We ran ωB97M-V//ωB97X-D3(BJ) on the gas-phase ion-pair formation e⁻ + AlFCl → AlCl⁺ + F⁻ + e⁻ (remark: not checked against measurements) and found that its 0 K thermochemical threshold energy is 10.38 eV.

We ran r²SCAN on an O atom (bonded to 1 In, 1 Ga and 1 Zn at 1.84 to 2.14 Å) in amorphous 2:1:1 indium-gallium-zinc oxide (undefected host, quenched structure no. 3) (remark: such values missed their lab check; a learned potential made the glass) and found that its electric quadrupole coupling constant C_Q of the O-17 nucleus is -3.48 MHz and its η (EFG) is 0.77.

When polar orthorhombic (Pca21) HfO2 with Sc on 6.25% of the cation sites and compensating vacancies on 1.56% of the O sites ((001) film at -3% biaxial strain, one quasi-random Hf30Sc2O63 cell, single domain, axis 1 the long one and 3 along the polarization as counted from fluorite) is calculated with LDA (remark: not checked against measurements), the elastic stiffness coefficient c44 (Voigt notation) is 91 GPa, the elastic stiffness coefficient c55 (Voigt notation) is 107 GPa and the elastic stiffness coefficient c66 (Voigt notation) is 151 GPa.

When the reaction [C2H5S]* + HfCl4 → Cl* + [C2H5S]HfCl3 at a full inhibitor layer of ethanethiol (bound by EtSH + OH* → C2H5S* + H2O; 3.3 per nm²) on amorphous HfO2 with 6.7 OH/nm² (supercell area of 1.19 nm²) is calculated with r2SCAN+rVV10 (remark: not checked against measurements; one patch of a glass that a learned potential made), the reaction energy from the separated reactants to the separated products is 0.10 eV.

We ran r²SCAN on substitutional Ir on the Ta site in amorphous Ru37Ta37N26 (unweighted average over sites) (remark: a learned potential made the glass) and found that its net atomic charge of Ir from Bader analysis is -0.29 e, its Bader volume of Ir is 18.4 Å^3, its magnetic moment on Ir is 0.0 Bohr magnetons and its dNN of Ir is 2.11 Å.

We ran r2SCAN-D4//ωB97X-D3(BJ) on the gas-phase dissociative electron attachment e⁻ + HfCpF3 → HfF3⁻ + Cp (remark: not checked against measurements) and found that its 0 K thermochemical threshold energy is 3.18 eV.

We ran r2SCAN+rVV10//rev-vdW-DF2 on the decomposition of surface-bound SiBr4 to surface-bound SiBr3 and bromine adatom on Mo(111) (remark: the same calculation in rev-vdW-DF2 missed its lab check; it probably has a faster way to split; no saddle, as the path falls straight to the products; a reactant or product has no intact minimum; further bonds break past the saddle) and found that its highest energy on the proposed pathway, relative to the vapor-phase reactant is -4.41 eV.

We ran HSE06 on a S-on-Si substitution (S_Si) in zinc-blende Si0.5Ge0.5 [F-43m] (ordered phase of the alloy, minimum-energy defect configuration at each q) (remark: not checked against measurements) and found that its hydrostatic strain-induced shift in formation energy for charge state q = +2 at ΔV/V = -1.5%, with EF at the valence band maximum is 34 meV, its hydrostatic strain-induced shift in formation energy for charge state q = +2 at ΔV/V = +1.5%, with EF at the valence band maximum is -35 meV, its formation energy at -2% (001) biaxial strain relative to the unstrained crystal, charge state +2, Fermi level at the valence band maximum is 241 meV, its formation energy at +2% (001) biaxial strain relative to the unstrained crystal, charge state +2, Fermi level at the valence band maximum is 272 meV, its ΔEf (q = +2, EF = E_VBM) at -1% strain under uniaxial stress along [110] is 154 meV and its ΔEf (q = +2, EF = E_VBM) at +1% strain under uniaxial stress along [110] is 66 meV.

We ran PBEsol on TaBe12 [I4/mmm] (r2SCAN-relaxed structure) and found that its (ρ₀λ)_a, constant mean free path is 19.5 ×10⁻¹⁶ Ω m², its ρ₀λ product along c (constant mean free path approximation) is 11.3 ×10⁻¹⁶ Ω m² and its ρ×λ figure of merit (constant mean free path, from the isotropic average of the conductivity tensor) is 15.7 ×10⁻¹⁶ Ω m².

We ran RPBE//rev-vdW-DF2 on the reaction Ni(iPr-amd)2* → Ni(CH3CH(CH2)NC(CH3)NCH(CH3)CH3)(iPr-amd)* + H* on Al/Ni-terminated NiAl(110) (iPr-amd: N,N'-diisopropylacetamidinate) and found that its Ea,app (from the gas-phase reactant) is 2.24 eV.

When the (30-31) twinning boundary in the WC-type phase of WC is calculated with r²SCAN (remark: not checked against measurements), the Griffith work of fracture to the crystal's plain, relaxed surfaces is 4.58 J/m2 and the work of separation of the perfect crystal along the grain boundary planes is 7.97 J/m2.

When Nb,N-codoped polar orthorhombic HfO2 (Pca2₁) with Nb on 6.25% of cation sites and N on 3.12% of anion sites (zero external stress, random alloy modelled by one Hf30Nb2O62N2 SQS) is calculated with r²SCAN (remark: not checked against measurements), the unit-cell parameter a is 5.249 Å, the unit-cell parameter b is 5.021 Å and the c is 5.058 Å.

We ran ωB97M-V//ωB97X-D3(BJ) on gaseous MnCp2 (remark: a ground state's spin is unsure) and found that its energy of the doublet relative to the sextet is 12.3 kJ/mol.

We ran HSE06-D3(BJ)//r2SCAN+rVV10 with a CCSD(T) cluster correction on the reaction GeH2(g) → GeH2* (addition to dangling bonds; the Ge atom bridges the two sites) at two bonded surface atoms (bare Si and bare Si) on Si(110) surface with its remaining dangling bonds terminated by H (surface supercell of 1.25 nm²) (remark: not checked against measurements) and found that its energy of the product relative to the separated reactants is -2.69 eV.

We ran transition-state theory on optB88-vdW//r2SCAN+rVV10 on MoO2Cl2 adsorbed on a full inhibitor layer of butylphosphonic acid (bound by BuPO3H2 → PC4H10O3* + ½ H2; 5.6 per nm²), less one molecule per cell, on bare TiN(100) (1.78 nm² cell) (remark: not checked against measurements; the adsorbed precursor is ionized, so this holds only at about one per cell; with estimated vibrations) and found that its Arrhenius activation energy Ea,des for desorption of the intact molecule, T = 400 °C is 0.72 eV, its log10 of the molecular desorption rate constant in s⁻¹ at 250 °C is 9.4, its log10 of the molecular desorption rate constant in s⁻¹ at 400 °C is 11.0 and its log10 of the molecular desorption rate constant in s⁻¹ at 550 °C is 12.0.

We ran HSE06-D3(BJ) on r2SCAN+rVV10 geometries on one CH4 molecule on suspended single-layer h-BN with a tetravacancy (one N plus its three neighbors) whose 6 edge atoms are substituted with O (remark: r2SCAN+rVV10 missed its lab check on the few such cases measured) and found that its adsorption energy E_ads in the physisorbed state (negative when bound) is -0.146 eV.

When the CCHCH(O)CHCHC + O → CCHCHC(O)CHC + OH reaction with all species adsorbed on Ru(10-15) is calculated with RPBE//rev-vdW-DF2 (remark: not checked against measurements), the reaction energy at infinite separation of the adsorbed species is -0.35 eV.

When the dissociation of gaseous OF2⁺ into OF and F⁺ is calculated with ωB97M-V//ωB97X-D3(BJ) (remark: not checked against measurements), the fragmentation energy at 0 K is 6.12 eV.

We ran r2SCAN (VASP) on Te substituting for Ge at the (111) coherent twin boundary in germanium [Fd-3m] (net charge 0 e) (remark: the charge may not stay on the guest) and found that its relaxation volume far from the fault is 21.5 Å^3.

We ran PBE0-D3(BJ)//ωB97X-D3(BJ) on the gas-phase dissociative electron attachment e⁻ + MoCp2(NH2)2 → MoCp(NH2)2 + Cp⁻ (remark: not checked against measurements; a ground state's spin is unsure) and found that its 0 K thermochemical threshold energy is 0.52 eV.

We ran rev-vdW-DF2 on the surface reaction SiHCl2_ads → SiHCl_ads + Cl_ads on CoSi(100), Co/Si termination and found that its Si-Cl bond length in the transition state (breaking bond) is 2.82 Å, its transition-state imaginary-mode wavenumber with immobile slab atoms, sign dropped is 51 1/cm, its transition-state net Bader charge of the adsorbate is -0.34 e and its ZPE correction to the forward barrier is -0.02 eV.

We ran r2SCAN+rVV10 + spin-orbit coupling on monolayer 1T-HfSe2 (free-standing) containing OH_Se (remark: depends on the cell's size; one charge is never the lowest in HSE06 (negative U); such values missed their lab check) and found that its transition level ε(-/0) measured from the VBM is 0.67 eV, its transition level ε(-/0) measured down from the CBM is 0.12 eV and its (0/-1) transition level referenced to vacuum is -5.05 eV.

When Mo(CH3C(CH2)(CH3)N)((CH3)3CN)(N(CH3)2)2 adsorbed on Si-terminated Mo3Si(110) is calculated with RPBE//rev-vdW-DF2 (remark: the same calculation in rev-vdW-DF2 missed its lab check), the formation energy w.r.t. Mo(s) + CH4(g) + NH3(g) + H2(g) is 13.52 eV.

We ran ωB97M-V/SMD//B3LYP-D4 on the second transition state for Ge–Si bond cleavage by aqueous F⁻ in the SiGe cluster model GeHF2-SiH3 (3 further explicit waters, etchant at 1 mol/L, associative path; at this point: Ge-O forms) and found that its Ge-Si Wiberg bond order (bond to the leaving group) is 0.91, its IAO-derived charge of the germanium center is 1.15 e, its charge of the departing Si atom in the intrinsic atomic orbital basis is 0.39 e and its Wiberg index for the partially formed Ge-O bond is 0.16.

We ran HSE06 on B11 ZrAg (r2SCAN-relaxed structure) and found that its Sharvin conductance per unit area through the (001) plane is 0.433 ×10¹⁵ S/m², its Sharvin conductance per unit area through the (100) plane is 0.583 ×10¹⁵ S/m², its Sharvin conductance per unit area through the (110) plane is 0.557 ×10¹⁵ S/m², its Sharvin conductance per unit area through the (101) plane is 0.563 ×10¹⁵ S/m² and its Sharvin conductance per unit area through the (111) plane is 0.554 ×10¹⁵ S/m².

When the first intermediate in the aqueous cleavage of the Si-O bond of Si((CH2)3NH2)(OH)2-OSiH3 (a cluster model of a low-k film or a silane's monolayer) by HF with H3O⁺ (3 further explicit waters, etchant at 1 mol/L, its parts already together, associative path; at this point: adduct) is calculated with B3LYP-D4/C-PCM, the Si(central)–O(leaving) bond length is 1.788 Å, the internuclear separation R(Si–F) of the new bond is 1.780 Å and the angle between the newly formed bond and the leaving-group bond is 174 °.

We ran RPBE ΔSCF on r2SCAN+rVV10 geometries on an O atom (bonded to C; one of 4 alike) of intact adsorbed Mo(CO)6 on bare NiSi(010), in the setting Pnma, whose b is the shortest axis (coverage 0.89 per nm²) (remark: not checked against measurements; the thin slab distorts; the surface is metastable, as it has a lower form; at best metastable, as a reacted form is lower; a bond of the surface opens) and found that its core-level shift (CLS) of O 1s, after addition of the surface's pre-adsorption work function, with respect to O bound to C in the free hexacarbonylmolybdenum(0) molecule is -2.38 eV.

We ran r2SCAN+rVV10 on an inhibitor layer of butylphosphonic acid (bound by BuPO3H2 + OH* → PC4H10O3* + H2O) on amorphous WO3 with 4.1 OH per nm² (a model of tungsten's native oxide) (1.46 nm² cell, 0.7 molecules per nm²) (remark: one patch of a glass that a learned potential made) and found that its van der Waals surface coverage is 0.27, its maximum opening diameter is 8.0 Å and its average layer height above the surface, taken at the molecules' uppermost atoms is 3.5 Å.

We ran rev-vdW-DF2 on TiCl2 on Si/Ti-terminated Ti5Si3(0001) (remark: this method missed its lab check; the program warned about an electronic state; some starts fell apart, so it may be short-lived) and found that its formation energy relative to Ti(s), HCl(g) and H2(g) is -4.75 eV.

We ran PBEsol ΔSCF on r2SCAN+rVV10 geometries on a Si atom (in C4H12NSi; bonded to 2 C and N, and to O of the surface) of reacted SiMe2(NMe2)2 (split into C4H12NSi (on Al and O) and C2H6N (on Al)) on bare, unpassivated (0001) surface of the α polymorph of Al2O3 (adsorbate coverage of 0.73 per nm²) (remark: not checked against measurements; other products may be lower) and found that its Si 2p3/2 core-level shift (CLS) referenced to Si with 2 N and 2 C bonded neighbours in an isolated SiMe2(NMe2)2 molecule is 0.69 eV.

We ran B2GP-PLYP-D3(BJ)//ωB97X-D3(BJ) on gaseous InEt2(hmds) (name: (bis(trimethylsilyl)amido)diethylindium (INCA-1)) (remark: not checked against measurements) and found that its vertical ionization potential is 7.93 eV, its IE_ad is 7.44 eV, its electron affinity E(optimized neutral) − E(optimized anion) is 0.60 eV and its vertical detachment energy of the anion is 1.58 eV.

We ran LAK on r2SCAN geometries on an In atom (bonded to 5 O; to 6 O without the defect; 2.06 Å from the defect) at an O vacancy holding one H (charge -1; as H on metal; the missing O was bonded to 2 In and 2 Zn; nearest metals In at 1.7 Å, Zn at 1.8 Å, In at 2.1 Å, Zn at 2.3 Å and Ga at 3.4 Å) in low-density a-InGaZnO4 (ρ = 5.24 g/cm³) (remark: such values missed their lab check, which had only other elements; a learned potential made the glass; it may ionize in a larger cell; metals trap two of the electrons, and in HSE06 such forms are almost never as stable as charge +1) and found that its ¹¹⁵In C_Q is -216 MHz.